First-principles data

monoclinic SrCaGaGeN [P21/m, monoclinic] was studied in HSE06, where its calculated E_g (direct) equals 1.24 eV and its calculated energy gap including spin-orbit interaction equals 0.49 eV.
orthorhombic KLu2CuS4 [Cmcm, orthorhombic] was studied in r2SCAN, where its calculated E_g (direct) equals 1.38 eV.